compound & space group & theory & remark & B/G & speed of sound (longitudinal) [km s⁻¹] & transverse sound velocity [km s⁻¹] & mean sound velocity v$_m$ [km s⁻¹] & Θ$_D$ [K] & minimum lattice thermal conductivity κ$_{min}$ [W/mK] \\
\hline
Fe$_2$AlSi & P4/mmm, no. 123 & DFT (r2SCAN) & metallic, and in good metals electrons carry most of the heat & 1.67 & 8.07 & 4.66 & 5.17 & 697 & 2.0 \\
Y$_2$S$_3$ & P2$_1$/m, no. 11 & DFT (r2SCAN) & - & 2.29 & 5.53 & 2.90 & 3.25 & 339 & 0.77 \\
Ti$_6$Pd$_5$Pt & Immm, no. 71 & DFT (r2SCAN) & metallic, and in good metals electrons carry most of the heat & 2.53 & 5.37 & 2.73 & 3.06 & 366 & 0.97 \\
SrAg$_2$O$_4$ & I4$_1$/a, no. 88 & DFT (r2SCAN) & - & 2.50 & 5.01 & 2.56 & 2.87 & 357 & 0.98 \\